Computed values

Ag16Sn7MoSe8S15Cl [#1] by r2SCAN+rVV10 → energy of formation -0.28 eV/atom
Fe3Co2 intermetallic [#166] by DFT-r2SCAN → energy of formation -0.16 eV/atom
CaGeAs [#14] by r2SCAN+rVV10 → energy of formation -0.78 eV/atom
lanthanum nickel aluminum sulfide (La3NiAlS7) [#173] by DFT-r2SCAN → energy of formation -1.96 eV/atom
scandium molybdenum nitride (Sc3Mo8N16) [#166] by DFT-r2SCAN → energy of formation -0.89 eV/atom
cesium copper indium telluride (Cs2Cu3InTe4) [#72] by r2SCAN+rVV10 → energy of formation -0.58 eV/atom
CsHS4 [#1] by r2SCAN+rVV10 → energy of formation -0.47 eV/atom
IrPO4 [#63] by r2SCAN+rVV10 → energy of formation -1.60 eV/atom
Mo7Sb8S14 [#143] by r2SCAN+rVV10 → energy of formation -0.68 eV/atom
Rh6InAl4Sn [Pmmm] by DFT-r2SCAN → energy of formation -0.90 eV/atom
CsTi27Mo6C30O6 [#162] by DFT-r2SCAN → energy of formation -1.16 eV/atom
Hf10C6As5 [#187] by DFT-r2SCAN → energy of formation -1.00 eV/atom
NbGeAs [#129] by r2SCAN+rVV10 → energy of formation -0.54 eV/atom
La3AsTe3 [#161] by r2SCAN+rVV10 → energy of formation -1.88 eV/atom
Ba4Pd intermetallic [#63] by DFT-r2SCAN → energy of formation -0.23 eV/atom
Li2MgC3 [P-4n2] by r2SCAN+rVV10 → energy of formation -0.01 eV/atom
GdCd7Zn8AsTe7Se8 [#160] by r2SCAN+rVV10 → energy of formation -0.68 eV/atom
calcium lanthanum aluminum oxide (CaLaAlO4) [#107] by HSEsol → energy of formation -3.40 eV/atom
dicalcium ferrite (Ca2Fe2O5) [#36] by r2SCAN+U → energy of formation -2.38 eV/atom; vs experiment: Ca2Fe2O5 (Pnma): formation enthalpy -2130.1 kJ/mol (298 K)
vanadium boride (V2B5) [#12] by DFT-r2SCAN → energy of formation -0.63 eV/atom
hafnium titanium silicide (Hf12Ti35Si) [#38] by DFT-r2SCAN → energy of formation 0.00 eV/atom
CdTeI6 [#148] by r2SCAN+rVV10 → energy of formation -0.28 eV/atom
ordered Hg0.25Zn0.75S [#31] by r2SCAN+rVV10 → energy of formation -0.77 eV/atom
Rh4Pd3 intermetallic [#166] by DFT-PBEsol → energy of formation 0.04 eV/atom
Au3Cd5 intermetallic [#140] by DFT-r2SCAN → energy of formation -0.21 eV/atom
Nb2CuZn2Al intermetallic [#63] by DFT-r2SCAN → energy of formation -0.29 eV/atom
sulvanite Cu3NbS4 [P-43m] by DFT-r2SCAN → energy of formation -0.72 eV/atom
CaV2O6·4H2O [#2] by DFT-r2SCAN → energy of formation -1.80 eV/atom
HfTa2Nb2W12Os2 [#12] by DFT-r2SCAN → energy of formation -0.17 eV/atom
Na2CuSbS4 [I-4] by DFT-r2SCAN → energy of formation -0.71 eV/atom
Sr(VO)2(AsO4)2 [#19] by r2SCAN+U → energy of formation -2.22 eV/atom
Rb8Mo3O12(AsO4) [#2] by r2SCAN+U → energy of formation -2.05 eV/atom